Simulation summary

Crystal  Space group  Case  Theory  Result
La<sub>2</sub>SbI<sub>2</sub>  P-3m1, #164  -  vdW-DF-cx  density 5.66 g cm⁻³; signed distance to the hull of all other phases (positive above) -17 meV per atom; electronic density of states at the Fermi level N(E<sub>F</sub>) 0.39 per eV per atom
CeOs<sub>2</sub>  Fd-3m, #227  -  PBE  density 15.58 g cm⁻³; signed distance to the hull of all other phases (positive above) 11 meV per atom; cohesive energy per atom 7.28 eV per atom; electronic density of states at the Fermi level N(E<sub>F</sub>) 1.03 per eV per atom
brownmillerite Sr<sub>2</sub>ScGaO<sub>5</sub>  -  -  r²SCAN  density 4.82 g cm⁻³; signed distance to the hull of all other phases (positive above) -29 meV per atom; cohesive energy per atom 5.82 eV per atom
CaY<sub>2</sub>Cu<sub>3</sub>Si<sub>3</sub>  P-6m2, #187  -  r²SCAN  density 4.75 g cm⁻³; cohesive energy per atom 4.65 eV per atom; electronic density of states at the Fermi level N(E<sub>F</sub>) 0.296 per eV per atom
NbPSe  Immm, #71  -  r²SCAN  density 6.38 g cm⁻³; signed distance to the hull of all other phases (positive above) 57 meV per atom; cohesive energy per atom 4.95 eV per atom; electronic density of states at the Fermi level N(E<sub>F</sub>) 0.35 per eV per atom
BaAuBe  P6<sub>3</sub>/mmc, #194  -  r2SCAN+rVV10  density 7.64 g cm⁻³; signed distance to the hull of all other phases (positive above) 254 meV per atom; cohesive energy per atom 3.56 eV per atom; electronic density of states at the Fermi level N(E<sub>F</sub>) 0.92 per eV per atom
Re4Te3Se5  P1  -  r2SCAN+rVV10  density 9.12 g cm⁻³; cohesive energy per atom 4.74 eV per atom
Zr3Pt2P4  P-3m1  -  r²SCAN  density 8.15 g cm⁻³; cohesive energy per atom 5.81 eV per atom; electronic density of states at the Fermi level N(E<sub>F</sub>) 0.418 per eV per atom
Y4Ge3SiO14  R-3m  -  r²SCAN  density 5.76 g cm⁻³; signed distance to the hull of all other phases (positive above) 39 meV per atom; cohesive energy per atom 6.28 eV per atom
Co<sub>2</sub>Ni<sub>2</sub>Si<sub>8</sub>H  P4mm, #99  non-spin-polarized  r²SCAN  density 4.94 g cm⁻³; cohesive energy per atom 4.77 eV per atom; electronic density of states at the Fermi level N(E<sub>F</sub>) 0.13 per eV per atom
Ca2(O2)Cl2  C2/m  -  optB86b-vdW  density 2.62 g cm⁻³; signed distance to the hull of all other phases (positive above) 33 meV per atom
2H-silver cobaltite  -  -  r2SCAN+rVV10  density 7.68 g cm⁻³; signed distance to the hull of all other phases (positive above) -107 meV per atom; cohesive energy per atom 4.50 eV per atom
Ba<sub>3</sub>Al<sub>2</sub>Si<sub>2</sub>H<sub>4</sub>  R-3m, #166  -  r2SCAN+rVV10  density 3.80 g cm⁻³; cohesive energy per atom 3.58 eV per atom
Ba2Pd2P2H  P21  -  r²SCAN  density 5.93 g cm⁻³; cohesive energy per atom 3.92 eV per atom; electronic density of states at the Fermi level N(E<sub>F</sub>) 0.391 per eV per atom
Na<sub>3</sub>Al<sub>3</sub>(PO<sub>4</sub>)<sub>4</sub>  P-1, #2  -  r²SCAN  density 3.12 g cm⁻³; signed distance to the hull of all other phases (positive above) 46 meV per atom; cohesive energy per atom 5.51 eV per atom
CrZr<sub>6</sub>I<sub>12</sub>  R-3, #148  -  r2SCAN+rVV10  density 5.46 g cm⁻³; signed distance to the hull of all other phases (positive above) 1 meV per atom; cohesive energy per atom 4.00 eV per atom
Cs<sub>2</sub>ThB<sub>6</sub>O<sub>12</sub>  R-3, #148  -  r2SCAN+rVV10  density 4.16 g cm⁻³; signed distance to the hull of all other phases (positive above) 36 meV per atom; cohesive energy per atom 6.63 eV per atom
TlGeS  P-3m1, #164  -  r2SCAN+rVV10  density 6.24 g cm⁻³; signed distance to the hull of all other phases (positive above) 89 meV per atom; cohesive energy per atom 3.45 eV per atom
kagome CsTi<sub>3</sub>Bi<sub>5</sub>  -  -  PBE  density 7.50 g cm⁻³; signed distance to the hull of all other phases (positive above) -89 meV per atom; cohesive energy per atom 3.57 eV per atom; electronic density of states at the Fermi level N(E<sub>F</sub>) 0.59 per eV per atom
YSnI  R-3m, #166  -  r2SCAN+rVV10  density 5.68 g cm⁻³; cohesive energy per atom 4.12 eV per atom; electronic density of states at the Fermi level N(E<sub>F</sub>) 0.303 per eV per atom
Nb<sub>4</sub>Hg<sub>2</sub>C<sub>3</sub>  P-3m1, #164  -  r2SCAN+rVV10  density 10.47 g cm⁻³; cohesive energy per atom 6.25 eV per atom; electronic density of states at the Fermi level N(E<sub>F</sub>) 0.412 per eV per atom
LaCuBi2  Cmcm  -  r²SCAN  density 8.80 g cm⁻³; signed distance to the hull of all other phases (positive above) 219 meV per atom; cohesive energy per atom 3.53 eV per atom; electronic density of states at the Fermi level N(E<sub>F</sub>) 0.51 per eV per atom
TiGeO<sub>4</sub>  P2<sub>1</sub>/c, #14  -  r²SCAN  density 5.16 g cm⁻³; signed distance to the hull of all other phases (positive above) 45 meV per atom; cohesive energy per atom 5.82 eV per atom
K<sub>2</sub>BeZnP<sub>2</sub>  Pmmn, #59  -  r2SCAN+rVV10  density 2.68 g cm⁻³; signed distance to the hull of all other phases (positive above) 22 meV per atom; cohesive energy per atom 2.99 eV per atom
SmSCl  Pmmn, #59  -  vdW-DF-cx  density 4.39 g cm⁻³; signed distance to the hull of all other phases (positive above) 81 meV per atom
Rb<sub>2</sub>LiBi  Cmcm, #63  -  r2SCAN+rVV10  density 3.97 g cm⁻³; signed distance to the hull of all other phases (positive above) 1 meV per atom; cohesive energy per atom 2.00 eV per atom
Y<sub>2</sub>ScO<sub>3</sub>Cl<sub>3</sub>  C2/m, #12  -  r²SCAN  density 3.67 g cm⁻³; cohesive energy per atom 6.12 eV per atom
Ti<sub>3</sub>Nb<sub>2</sub>Sn<sub>3</sub>  P6<sub>3</sub>/mcm, #193  -  LDA  density 7.58 g cm⁻³; electronic density of states at the Fermi level N(E<sub>F</sub>) 0.83 per eV per atom
LaCoSi<sub>3</sub>O<sub>9</sub>  P-6c2, #188  -  r²SCAN  density 4.18 g cm⁻³; signed distance to the hull of all other phases (positive above) 101 meV per atom; cohesive energy per atom 6.25 eV per atom
Si2O3Cl2  P321  -  BEEF-vdW  density 1.73 g cm⁻³
InSnF<sub>3</sub>  P2<sub>1</sub>2<sub>1</sub>2<sub>1</sub>, #19  -  optB86b-vdW  density 5.04 g cm⁻³; signed distance to the hull of all other phases (positive above) 22 meV per atom
Li<sub>2</sub>AuGe  F-43m, #216  -  PBE  density 7.75 g cm⁻³; signed distance to the hull of all other phases (positive above) -41 meV per atom; cohesive energy per atom 2.99 eV per atom; electronic density of states at the Fermi level N(E<sub>F</sub>) 0.26 per eV per atom